Relaxed structures from a DFT study of these cases, among others:
- the reaction SnI3* + F* + HI(g) → SnI4* + HF(g) at a top Sn atom (originally bonded to 6 F) on SnF4(001)
- the reaction SnI4* → Sn vacancy + SnI4(g) at a top Sn atom (originally bonded to 6 F) on SnF4(001)
- the reaction Sn* + 4 F* → Sn vacancy + SnF4(g) at a top Sn atom (originally bonded to 6 F) on SnF4(001)
- the reaction Sn* + 4 F* + 4 HI(g) → Sn vacancy + SnI4(g) + 4 HF(g) at a top Sn atom (originally bonded to 6 F) on SnF4(001)
- the etch reaction SnF4(s) + 4 HI(g) → SnI4(g) + 4 HF(g) of bulk SnF4 (I4/mmm)
- the reaction SnI3* + F* + SiI4(g) → SnI4* + SiFI3(g) at a top Sn atom (originally bonded to 6 F) on SnF4(001)
- the reaction Sn* + 4 F* + 4 SiI4(g) → Sn vacancy + SnI4(g) + 4 SiFI3(g) at a top Sn atom (originally bonded to 6 F) on SnF4(001)
- a top Sn atom (originally bonded to 6 F) carrying 3 I (the surface has 3 F fewer) on SnF4(001)

They can include metastable forms and reference structures, such as a clean host or a free molecule. Learned potentials proposed many of the starting structures, and made any amorphous part.

A slab (F116I4Sn30), relaxed in r2SCAN+rVV10 with the first 40 atoms held:
150
Lattice="12.8433 0 0 0.0001 12.8432 0 0 0 30" pbc="T T F"
F 6.421 -0.001 6
F 2.568 1.284 6
F 11.558 2.568 6
F 7.705 3.852 6
F 3.853 5.136 6
F 0 6.421 6
F 8.99 7.705 6
F 5.137 8.99 6
F 1.284 10.274 6
F 10.274 11.558 6
Sn 6.421 -0.001 7.871
F 4.495 0.642 7.851
F 10.916 0.641 7.852
Sn 2.568 1.284 7.872
F 0.641 1.926 7.852
F 7.064 1.926 7.851
Sn 11.558 2.568 7.872
F 3.21 3.21 7.852
F 9.632 3.211 7.852
Sn 7.705 3.852 7.872
F 5.779 4.495 7.852
F 12.201 4.494 7.852
Sn 3.852 5.137 7.872
F 1.926 5.779 7.852
F 8.348 5.779 7.852
Sn -0.001 6.421 7.871
F 4.495 7.063 7.851
F 10.916 7.063 7.852
Sn 8.99 7.705 7.872
F 0.642 8.347 7.852
F 7.063 8.348 7.852
Sn 5.137 8.989 7.872
F 3.21 9.632 7.852
F 9.633 9.632 7.852
Sn 1.284 10.274 7.872
F 5.779 10.916 7.852
F 12.201 10.916 7.852
Sn 10.274 11.558 7.872
F 1.927 12.2 7.852
F 8.348 12.2 7.852
F 0.031 0.017 9.8
F 6.419 0.001 9.759
F 2.575 1.28 9.762
F 8.976 1.296 9.75
F 5.131 2.553 9.839
F 11.559 2.568 9.762
F 1.289 3.829 9.825
F 7.7 3.846 9.761
F 3.853 5.13 9.761
F 10.279 5.143 9.809
F 0.005 6.418 9.761
F 6.419 6.436 9.829
F 2.575 7.713 9.828
F 8.989 7.705 9.761
F 5.135 8.998 9.763
F 11.562 8.977 9.786
F 1.286 10.281 9.761
F 7.683 10.268 9.815
F 10.267 11.562 9.762
F 3.857 11.568 9.88
F 10.916 0.648 11.625
Sn 8.998 1.293 11.638
F 12.208 10.914 11.646
Sn 0.001 0 11.69
F 7.058 1.882 11.731
Sn 5.134 2.574 11.729
F 3.203 3.182 11.735
F 9.608 3.218 11.673
Sn 1.286 3.855 11.714
F 5.792 4.49 11.697
F 12.198 4.486 11.69
Sn 10.276 5.141 11.7
F 1.935 5.778 11.693
F 8.351 5.775 11.692
Sn 6.423 6.422 11.72
F 4.495 7.056 11.721
F 10.928 7.067 11.702
Sn 2.573 7.706 11.718
F 0.641 8.359 11.705
F 7.065 8.355 11.732
Sn 11.563 8.989 11.676
F 3.186 9.64 11.73
F 9.63 9.619 11.662
Sn 7.707 10.272 11.705
F 8.297 12.226 11.67
F 4.546 0.628 11.778
F 0.658 1.916 11.762
F 5.802 10.965 11.775
Sn 3.849 11.558 11.77
F 1.925 12.224 11.76
F 9.006 1.219 13.533
F 10.202 11.575 13.471
F 5.208 2.565 13.615
F 11.453 2.553 13.596
F 1.27 3.896 13.597
F 10.289 5.133 13.586
F 6.455 6.383 13.602
F 12.835 6.443 13.64
F 2.527 7.713 13.603
F 9.007 7.673 13.626
F 5.143 8.983 13.643
F 11.537 9.069 13.568
F 7.787 10.354 13.596
F 12.716 12.778 13.575
F 7.748 3.806 13.691
F 3.876 5.093 13.656
F 1.197 10.326 13.745
F 3.853 11.541 13.652
F 2.708 1.25 13.842
F 0.631 1.926 15.287
Sn 10.293 11.488 15.34
F 10.914 0.556 15.519
Sn 11.596 2.537 15.483
Sn 3.895 5.19 15.549
F 1.942 5.793 15.541
Sn 0.02 6.41 15.53
F 10.925 7.023 15.54
F 4.504 7.109 15.45
Sn 8.983 7.62 15.516
F 9.711 9.572 15.481
F 9.719 3.261 15.639
Sn 7.712 3.739 15.597
F 5.816 4.527 15.631
F 12.232 4.471 15.556
F 8.376 5.693 15.574
F 7.087 8.255 15.552
F 0.601 8.367 15.581
Sn 5.196 9.088 15.55
F 3.207 9.66 15.603
Sn 1.307 10.284 15.631
F 5.925 10.851 15.648
Sn 2.556 1.301 15.744
F 3.269 3.254 15.676
F 1.663 12.253 15.707
I 7.026 1.054 15.815
F 12.106 10.877 15.791
F 4.174 0.435 16.254
F 9.267 11.77 16.887
F 11.676 2.415 17.355
F 3.849 5.31 17.426
F 0.003 6.4 17.405
F 9.052 7.72 17.389
F 5.088 8.773 17.416
F 1.962 1.619 17.512
F 7.754 3.919 17.49
F 1.256 10.199 17.503
Sn 6.784 0.997 18.689
I 6.058 11.333 19.063
I 4.91 2.775 19.22
I 9.227 1.517 19.563

A slab (F116I4Sn30), relaxed in r2SCAN+rVV10 with the first 40 atoms held:
150
Lattice="12.8433 0 0 0.0001 12.8432 0 0 0 30" pbc="T T F"
F 6.421 -0.001 6
F 2.568 1.284 6
F 11.558 2.568 6
F 7.705 3.852 6
F 3.853 5.136 6
F 0 6.421 6
F 8.99 7.705 6
F 5.137 8.99 6
F 1.284 10.274 6
F 10.274 11.558 6
Sn 6.421 -0.001 7.871
F 4.495 0.642 7.851
F 10.916 0.641 7.852
Sn 2.568 1.284 7.872
F 0.641 1.926 7.852
F 7.064 1.926 7.851
Sn 11.558 2.568 7.872
F 3.21 3.21 7.852
F 9.632 3.211 7.852
Sn 7.705 3.852 7.872
F 5.779 4.495 7.852
F 12.201 4.494 7.852
Sn 3.852 5.137 7.872
F 1.926 5.779 7.852
F 8.348 5.779 7.852
Sn -0.001 6.421 7.871
F 4.495 7.063 7.851
F 10.916 7.063 7.852
Sn 8.99 7.705 7.872
F 0.642 8.347 7.852
F 7.063 8.348 7.852
Sn 5.137 8.989 7.872
F 3.21 9.632 7.852
F 9.633 9.632 7.852
Sn 1.284 10.274 7.872
F 5.779 10.916 7.852
F 12.201 10.916 7.852
Sn 10.274 11.558 7.872
F 1.927 12.2 7.852
F 8.348 12.2 7.852
F 8.964 1.262 9.72
F 6.43 0.001 9.76
F 2.576 1.283 9.761
F 5.155 2.554 9.81
F 11.551 2.553 9.761
F 1.278 3.849 9.824
F 7.703 3.841 9.762
F 3.854 5.13 9.761
F 10.284 5.167 9.789
F 6.419 6.428 9.817
F 12.841 6.426 9.761
F 2.574 7.704 9.826
F 8.987 7.72 9.762
F 5.146 8.998 9.761
F 11.533 9.009 9.833
F 1.278 10.27 9.762
F 10.266 11.565 9.761
F 0.031 12.823 9.821
F 7.731 10.295 9.858
F 3.839 11.567 9.853
F 10.914 0.594 11.632
Sn 9.015 1.3 11.603
F 9.631 3.227 11.591
F 4.532 0.634 11.748
F 0.647 1.92 11.713
F 7.061 1.862 11.738
Sn 5.136 2.574 11.699
F 3.203 3.18 11.692
Sn 1.284 3.85 11.715
F 5.782 4.493 11.685
F 12.194 4.471 11.698
Sn 10.277 5.146 11.681
F 1.926 5.773 11.704
F 8.351 5.794 11.696
Sn 6.421 6.426 11.708
F 4.495 7.068 11.718
F 10.898 7.073 11.698
Sn 2.566 7.704 11.717
F 0.639 8.348 11.7
F 7.069 8.352 11.721
Sn 11.556 8.99 11.722
F 3.223 9.625 11.717
Sn 7.7 10.281 11.748
F 12.176 10.922 11.75
F 5.79 10.975 11.71
Sn 3.848 11.554 11.745
F 1.931 12.209 11.745
Sn 0.009 12.842 11.711
F 9.642 9.698 11.794
F 8.341 12.232 11.793
F 9.18 1.401 13.479
F 5.121 2.561 13.586
F 1.296 3.827 13.601
F 7.665 3.815 13.608
F 10.262 5.1 13.564
F 6.416 6.421 13.593
F 12.799 6.363 13.649
F 2.546 7.681 13.602
F 11.564 8.963 13.605
F 7.573 10.313 13.624
F 3.901 11.581 13.63
F 12.789 12.83 13.595
F 11.582 2.468 13.731
F 3.849 5.066 13.654
F 9.029 7.753 13.736
F 5.099 9.058 13.728
F 1.365 10.262 13.667
F 2.582 1.229 13.795
F 9.685 11.611 14.418
I 7.223 0.9 15.341
F 12.155 10.89 15.371
F 9.669 3.29 15.519
Sn 7.666 3.714 15.512
Sn 3.849 5.123 15.546
F 8.238 5.697 15.477
F 1.923 5.757 15.545
Sn 12.819 6.344 15.542
F 4.507 7.04 15.471
F 0.565 8.292 15.506
F 0.574 1.848 15.618
Sn 11.511 2.493 15.621
F 3.201 3.175 15.649
F 5.749 4.403 15.602
F 12.265 4.401 15.575
F 10.851 6.836 15.634
Sn 8.961 7.593 15.621
F 7.114 8.433 15.556
Sn 5.139 9.013 15.621
Sn 1.222 10.219 15.554
Sn 2.495 1.249 15.686
F 3.158 9.559 15.696
F 1.795 12.163 15.699
F 10.844 0.58 15.906
F 9.922 9.383 15.927
F 5.658 10.922 15.91
F 4.283 0.411 15.956
Sn 10.339 11.406 16.183
F 7.806 3.856 17.388
F 3.851 5.178 17.421
F 0.032 6.392 17.415
F 1.088 10.118 17.423
F 11.499 2.642 17.493
F 8.832 7.459 17.49
F 5.232 8.619 17.461
Sn 5.668 12.664 17.502
F 2.344 1.37 17.56
F 11.334 11.354 17.796
I 8.211 11.28 18.11
I 3.932 11.181 18.871
I 5.646 2.058 18.98

A slab (F116I4Sn30), relaxed in r2SCAN+rVV10 with the first 40 atoms held:
150
Lattice="12.8433 0 0 0.0001 12.8432 0 0 0 30" pbc="T T F"
F 6.421 -0.001 6
F 2.568 1.284 6
F 11.558 2.568 6
F 7.705 3.852 6
F 3.853 5.136 6
F 0 6.421 6
F 8.99 7.705 6
F 5.137 8.99 6
F 1.284 10.274 6
F 10.274 11.558 6
Sn 6.421 -0.001 7.871
F 4.495 0.642 7.851
F 10.916 0.641 7.852
Sn 2.568 1.284 7.872
F 0.641 1.926 7.852
F 7.064 1.926 7.851
Sn 11.558 2.568 7.872
F 3.21 3.21 7.852
F 9.632 3.211 7.852
Sn 7.705 3.852 7.872
F 5.779 4.495 7.852
F 12.201 4.494 7.852
Sn 3.852 5.137 7.872
F 1.926 5.779 7.852
F 8.348 5.779 7.852
Sn -0.001 6.421 7.871
F 4.495 7.063 7.851
F 10.916 7.063 7.852
Sn 8.99 7.705 7.872
F 0.642 8.347 7.852
F 7.063 8.348 7.852
Sn 5.137 8.989 7.872
F 3.21 9.632 7.852
F 9.633 9.632 7.852
Sn 1.284 10.274 7.872
F 5.779 10.916 7.852
F 12.201 10.916 7.852
Sn 10.274 11.558 7.872
F 1.927 12.2 7.852
F 8.348 12.2 7.852
F 8.982 1.277 9.71
F 6.422 0.001 9.759
F 2.58 1.279 9.761
F 11.563 2.565 9.761
F 1.31 3.845 9.823
F 7.701 3.848 9.761
F 3.858 5.135 9.762
F 10.282 5.17 9.785
F 0.005 6.428 9.761
F 6.413 6.431 9.841
F 2.575 7.708 9.827
F 8.979 7.712 9.761
F 5.135 8.99 9.761
F 11.548 8.999 9.804
F 1.28 10.269 9.762
F 10.262 11.56 9.762
F 0.035 12.828 9.789
F 5.143 2.561 9.854
F 7.696 10.277 9.852
F 3.853 11.551 9.875
F 10.935 0.63 11.603
Sn 9.023 1.298 11.595
F 9.628 3.235 11.598
F 0.681 1.915 11.701
F 7.082 1.881 11.716
Sn 5.152 2.559 11.745
F 3.217 3.159 11.75
Sn 1.295 3.847 11.713
F 5.787 4.485 11.73
F 12.212 4.499 11.667
Sn 10.286 5.148 11.676
F 1.948 5.767 11.704
F 8.348 5.782 11.705
Sn 6.423 6.424 11.731
F 10.895 7.078 11.694
Sn 2.562 7.702 11.716
F 0.632 8.349 11.712
Sn 11.551 8.998 11.693
F 3.209 9.623 11.745
F 9.613 9.628 11.716
Sn 7.702 10.288 11.742
F 12.179 10.924 11.702
F 1.937 12.217 11.728
F 8.285 12.25 11.711
Sn 0.014 12.841 11.68
F 4.549 0.618 11.762
F 4.495 7.069 11.755
F 7.024 8.369 11.761
F 5.784 10.946 11.757
Sn 3.848 11.55 11.767
F 9.171 1.387 13.472
F 12.824 0.021 13.563
F 5.233 2.473 13.633
F 11.616 2.638 13.595
F 1.303 3.847 13.599
F 10.245 5.134 13.563
F 12.792 6.343 13.621
F 6.419 6.384 13.617
F 2.536 7.675 13.601
F 11.509 8.979 13.578
F 7.641 10.363 13.631
F 10.067 11.59 13.605
F 7.689 3.743 13.652
F 3.863 4.992 13.681
F 8.875 7.732 13.7
F 1.244 10.343 13.655
F 3.872 11.556 13.652
F 5.061 9.104 13.848
F 2.725 1.16 13.858
F 0.561 8.315 15.378
F 11.939 10.929 15.396
F 11.026 0.634 15.456
F 0.705 1.968 15.464
Sn 11.627 2.551 15.487
F 9.735 3.308 15.528
Sn 7.752 3.731 15.54
Sn 12.792 6.411 15.512
F 4.44 6.988 15.457
F 10.834 7.063 15.546
Sn 1.022 10.28 15.533
Sn 10.002 11.697 15.504
F 5.798 4.353 15.617
F 12.209 4.49 15.613
Sn 3.844 5.058 15.57
F 1.898 5.718 15.579
F 8.278 5.721 15.596
Sn 8.875 7.711 15.588
F 9.421 9.699 15.612
Sn 2.573 1.186 15.744
F 3.287 3.108 15.696
F 6.931 8.344 15.702
Sn 4.94 8.962 15.729
F 2.963 9.585 15.724
I 7.596 0.529 15.753
F 1.687 12.175 15.754
F 4.301 0.294 16.176
F 5.399 10.853 16.19
F 11.592 2.489 17.363
F 7.77 3.688 17.418
F 3.89 5.14 17.443
F 12.817 6.512 17.383
F 0.683 10.082 17.371
F 10.222 11.649 17.377
F 8.952 7.669 17.46
F 2.215 1.381 17.583
F 4.841 8.551 17.564
Sn 5.251 12.161 18.032
I 5.484 1.856 18.865
I 7.38 10.76 18.855
I 3.046 11.137 19.048
